First-principles data

orthorhombic ordered Zr0.5Ti0.5Ni3 (space group #65) | r2SCAN+rVV10 | volume: 12.1 Å³/atom